Calculated properties

tetragonal zirconium(IV) oxide, point defect Fe_i
functional: DFT-r2SCAN
remark: this charge state isn't settled
nearest-neighbour Fe–O distance, charge state +2: 1.95 Å

breaking of the Ge-Si bond in a cluster model of SiGe, Ge(SiH3)(OH)2-SiH3, on reaction with HF2⁻ in the aqueous phase, no further explicit waters, etchant at 1 mol/L, associative path
functional: LC-ωPBE-D3(BJ)/SMD//B3LYP-D4
remark: this method missed its lab check; with so few waters the separated reactants lie too high, so the etchant seems too reactive
complexation free energy at 25 °C (reactant complex minus separated reactants): 8.5 kJ mol⁻¹
Gibbs free energy of the first transition state (Ge-F bond formation) relative to the separated reactants at 25 °C: 54.0 kJ mol⁻¹
ΔG of the first intermediate (adduct) vs. separated reactants at 25 °C: 29.8 kJ mol⁻¹
Gibbs energy at 25 °C of the second transition state, where the germanium–silicon bond breaks, referenced to infinitely separated reactants: 136.6 kJ mol⁻¹
Gibbs free energy change at 25 °C from the separated reactants to the second intermediate, with the bond broken and a new group bonded to the central atom: 127.8 kJ mol⁻¹
free energy of the third transition state (2 hydrogen transfers) relative to the isolated reactants at 25 °C: 124.4 kJ mol⁻¹

2-atom Ni cluster on Si(100)-(2×1):H with one H on each dimer atom, lowest form found, including any reaction with the surface
functional: r2SCAN+rVV10
remark: this method missed its lab check; an atom lies within the surface; it reacts with the surface, and a lower structure may well be missing
energy per atom to break the cluster up completely into isolated adatoms on the surface: 0.02 eV
ΔE per atom relative to bulk metal: 0.65 eV
Eb = (E_slab + n E_atom − E_cluster/slab)/n: 4.20 eV

m-hafnium(IV) oxide, point defect S_O, on the 4e site with 3 Hf + 1 O neighbours at a mean 2.19 Å
functional: DFT-HSE06
remark: the host's gap may be too narrow
(4+/2+) level relative to the valence band maximum: 1.50 eV
(4+/2+) level's depth below the conduction band minimum: 4.18 eV
(2+/0) level relative to the valence band maximum: 2.01 eV
(2+/0) level's depth below the conduction band minimum: 3.67 eV

reaction IrH(PF3)(g) → IrH(g) + PF3(g)
functional: PBE0-D3(BJ)//ωB97X-D3(BJ)
remark: not checked against measurements; includes a large, rough spin-orbit shift
bond dissociation energy D_0: 2.29 eV

SiH(NMe2)3 adsorbed on α-cristobalite SiO2(101) with 4.9 Si-CH3 per nm², coverage 0.61 per nm², intact
functional: r2SCAN+rVV10
shortest adsorbate-surface Si(ads)···H(surf) contact (non-bonded): 2.94 Å

reaction SiN(C(CH3)(NCH3))(CH3)* → Me-amd* + Si* on Si-terminated NiSi2(111), Me-amd: N,N'-dimethylacetamidinate
functional: RPBE//rev-vdW-DF2
remark: not checked against measurements
ΔE_rxn (species adsorbed separately): -0.29 eV

gaseous W(CO)3(N2), name: tricarbonyl(dinitrogen)tungsten
functional: ωB97X-D3(BJ)
shortest center-to-ligand W-C distance: 1.921 Å
largest W–C separation between centre and ligand: 1.987 Å
centre-to-ligand W–N distance: 2.142 Å
narrowest C–W–C angle: 86 degrees
maximum bond angle θ(C-W-C): 87 degrees
smallest ∠(C–W–N): 94 degrees

1 ML H(fcc)/Ru(0001), S atom (bonded to 3 Ru of the surface) of adsorbed atomic S, coverage 0.99 per nm²
functional: PBEsol ΔSCF on r2SCAN+rVV10 geometries
S 2p3/2 BE (vs. EF, one-point calibration to experiment): 161.77 eV

gas-phase dissociative electron attachment e⁻ + SiH2(SiMe3) → SiH2 + SiMe3⁻
functional: B2GP-PLYP-D3(BJ)//ωB97X-D3(BJ)
remark: not checked against measurements
thermochemical threshold Eth(0 K): 1.82 eV

phosphosilicate glass with one P to eight Si (modelled as Si32P4O74), one HF molecule, at one cell's lowest site, centred 2.35 Å from the nearest atom of the undisturbed glass, closest contact H to O 1.47 Å
functional: PBE0-D3(BJ) on r2SCAN+rVV10 geometries
remark: not checked against measurements; the glass is a bond-switching model
E_sol (vs. free gas, < 0 if bound): -0.68 eV

β-Si3N4(10-10) with surface group densities of 4.5 nm⁻² for NH2 and 4.5 nm⁻² for NH, etch step (*N)3Si(NH2) + HF(g) + HF(g) → (*N)2SiF(NH2) + *NH + HF(g) (HF breaking the Si-N back bond, with a second HF as the proton's relay), 1.32 nm² cell
functional: RPBE//r2SCAN+rVV10
remark: r2SCAN+rVV10 missed its lab check on barriers; a higher saddle may lie on the way; a lower path may exist; the saddle covers only a later part of the step; the saddle covers only part of the step
reverse barrier height measured from the adsorbed product state: 1.40 eV

O-deficient orthorhombic Pca2_1 ZrO2 with uncompensated vacancies on 1.56% of the O sites, stress-free, Zr32O63 cell
functional: DFT-r2SCAN
remark: not checked against measurements
isotropic aggregate bulk modulus, (KV + KR)/2: 202 GPa
polycrystalline shear modulus in the Hill approximation: 106 GPa

bare Pt(111), reaction HfCl4 → HfCl3* + Cl* at a full inhibitor layer of bis(dimethylamino)dimethylsilane (bound by SiMe2(NMe2)2 → SiC6H17N2* + ½ H2; 1.2 per nm²), 1.67 nm² cell, gas at 10 Pa
functional: transition-state theory on optB88-vdW//r2SCAN+rVV10
remark: not checked against measurements; with estimated vibrations
Arrhenius activation energy at 250 °C, relative to the adsorbed state: 0.41 eV
lg(k/s⁻¹) for the reaction starting from the adsorbed state, 250 °C: 9.1
log kb (base 10, backward reaction, s⁻¹) at 250 °C: 11.4
log10 of the gross forward rate per site in s⁻¹ at 250 °C, not corrected for the reverse reaction: 4.1

the reaction SiH3OC(CH3)(CHC(CH3)(O))* → acac* + SiH3* on Sc/Si-terminated ScSi(010) (axes c < a < b), acac: acetylacetonate
functional: rev-vdW-DF2
remark: the program warned about an electronic state; it probably has a faster way to split
oxygen-silicon distance in the activated complex (bond being broken): 2.36 Å
modulus of the imaginary harmonic frequency of the transition structure on a rigid slab: 97 cm^-1
net Bader charge of the adsorbate at the transition state: -1.99 e
ΔE_ZPE‡ for the forward reaction: -0.02 eV

Ru2B3 [P63/mmc]
functional: r2SCAN+rVV10//rev-vdW-DF2
remark: not checked against measurements
harmonic formation enthalpy at 298 K: -0.368 eV per atom